Calculated properties

GGA-PBEsol predicts that Mo4Rh8Co3Ni (Cm) (+1% biaxial strain in the (010) plane) has a lattice constant a of 10.75 Å, a b-axis length of 8.396 Å, a cell length c of 5.413 Å, a crystal density of 11.33 g/cm³, an average nearest-neighbour interatomic distance of 2.594 Å and a smallest first-neighbour distance of molybdenum of 2.576 Å.

r2SCAN+D3(BJ) predicts that TaMo3Se6Te2 (Cm) (+2% uniaxial strain along [100]) has a longest Mo–neighbour distance in the first coordination sphere of 2.730 Å and a mean strain normal to the load axis of -0.201 %.

TM gives Sr3Ni (P6322) (remark: doubtful: it includes the strain energy of another functional's geometry) a ΔH_f of 0.12 eV/atom.

PBEsol+DMFT predicts that Mn3Fe2Ni2 (Imm2) has a maximum long-time d-shell magnetic moment in the paramagnetic phase of 1.274 μB, a maximum instantaneous local moment of a d shell of 2.414 μB and a m*/m_band of 2.446.

PBEsol+DMFT gives Hf4NbS8Te2 (P3m1) a maximum long-time d-shell magnetic moment in the paramagnetic phase of 0.294 μB, a maximum instantaneous local moment of a d shell of 1.753 μB and a m*/m_band of 1.153.

rMS-RPBEl predicts that Rh4Ni5 intermetallic (No. 139) has a mean density of states in a window of roughly ±0.2 eV centred on E_F of 1.198 states/eV per atom, a spin polarisation in the vicinity of the Fermi level of -15.55 % and a largest on-site spin moment of 0.810 μB.

vdW-DF2 predicts that Zn3InGaSe6 (zinc indium gallium selenide) (No. 146) has a m_e* of 0.12 m0.

WC gives Nb7Ni (Im-3m) (on the lattice of V7Ni) a theoretical E_gap of 0.00 eV.

HSE03 gives CuHg2InS4 (copper mercury indium sulfide) (No. 8) a theoretical minimum direct band gap of 0.488 eV.

r²SCAN gives a nanosheet of vanadium(III) iodide a net magnetization of 0.50 μB/atom.

r²SCAN gives Mo3Se2S2 (C2/m) (on the lattice of Bi3Se2S2) a mean density of states in a window of roughly ±0.2 eV centred on E_F of 0.286 states/eV per atom, a spin polarisation in the vicinity of the Fermi level of 100 % and a largest on-site spin moment of 3.506 μB.

HSE gives Cu3AgZn2Si2Se8 (No. 5) an average Se-site bond length (4 nearest neighbors) of 2.438 Å.

GGA-PBEsol gives PbVNO2 (No. 123) a softest optical mode frequency at q = 0 (negative if unstable) of -484.4 cm^-1.

HSE predicts that Si3C2Sn (P3m1) (-0.75% biaxial strain in the (0001) plane) has a theoretical E_gap of 0.00 eV.

r²SCAN gives ScIrTiSi2 (scandium iridium titanium silicide) (No. 12) an average Ir-site bond length (4 nearest neighbors) of 2.386 Å.

r²SCAN predicts that FeSbO4 (I41md) (-2.4% biaxial strain in the (001) plane) has a net magnetization of 0.00 μB/atom.